| Formula | Space group | Case | Functional | Remark | Isotropic part of the ⁵¹V A tensor [MHz] | Vanadium-51 axial hyperfine parameter b (with A∥ = a + 2b) [MHz] |
|---|---|---|---|---|---|---|
| zincblende Si0.5Ge0.5 | - | vanadium at an interstitial site, an ordered alloy, charge +1, spin 2, about Td symmetry, nucleus: V with 4 Si at 2.51 Å and 6 Ge at 2.80 to 2.82 Å, part of the defect and with the most spin | DFT-HSE06 | transition-metal guests' couplings missed their lab check; the ground state is unsure; a mean over unlike nuclei or directions; the orbital term is left out, and may be large | -62.8 | 0.00 |
| MgO | Fm-3m | vanadium (V, which isn't a vacancy) on Mg's site, charge +2, spin 1/2, about D4h symmetry, nucleus: V with 6 O at 1.90 to 1.99 Å, part of the defect and with the most spin | r²SCAN on HSE06 geometries | transition-metal guests' couplings missed their lab check; the orbital term is left out, and may be large | -97.3 | -102 |